Simulation summary

Crystal	Case	Functional	Remark	Result
amorphous In-Zn-Ga-Sn-O (cation ratio In:Zn:Ga:Sn = 40:40:10:10)	-	r²SCAN+rVV10	a learned potential made the glass	electronic dielectric constant 4.33; static dielectric constant 15.5
amorphous Ti-La-O (cation ratio Ti:La = 68:32)	-	r2SCAN	a learned potential made the glass	static dielectric constant 29.423
amorphous Al-Si-Sr-O (cation ratio Al:Si:Sr = 45:28:27)	-	r²SCAN+rVV10	a learned potential made the glass	mean Born charge (Al) 2.60 e; mean Born charge (O) -1.77 e; mean Born charge (Si) 3.03 e; mean Born charge (Sr) 2.43 e
amorphous Si3N4	As on Si's site	HSE06	this method missed its lab check in oxides; a learned potential made the glass	standard deviation over sites of the vertical level above valence band (charge 0 to +1) 0.55 eV; standard deviation over sites of the vertical level above valence band (charge 0 to -1) 0.62 eV; standard deviation over sites of the vertical level above valence band (charge -1 to 0) 0.34 eV
amorphous C:H (19 at.% H, ρ = 3.125 g/cm³)	-	r²SCAN+rVV10	a learned potential made the glass; the glass is under strong stress	harmonic heat capacity (100 K) 0.0476 J/(g K); harmonic heat capacity (150 K) 0.144 J/(g K); harmonic heat capacity (200 K) 0.282 J/(g K); harmonic heat capacity (250 K) 0.447 J/(g K); harmonic heat capacity (300 K) 0.624 J/(g K); harmonic heat capacity (400 K) 0.967 J/(g K)
amorphous Co52Fe36B12	-	r2SCAN	a learned potential made the glass	harmonic heat capacity (100 K) 0.234 J/(g K); harmonic heat capacity (150 K) 0.325 J/(g K); harmonic heat capacity (200 K) 0.376 J/(g K); harmonic heat capacity (250 K) 0.406 J/(g K); harmonic heat capacity (300 K) 0.425 J/(g K); harmonic heat capacity (400 K) 0.447 J/(g K)
amorphous arsenic-antimony-selenium (17 at.% As, 33 at.% Sb and 50 at.% Se)	-	r²SCAN+rVV10	a learned potential made the glass	density 5.18 g/cm³
amorphous indium-germanium-silicon-selenium (12 at.% In, 31 at.% Ge, 13 at.% Si and 44 at.% Se)	-	r²SCAN+rVV10	a learned potential made the glass	electronic dielectric constant 12.1; static dielectric constant 21.9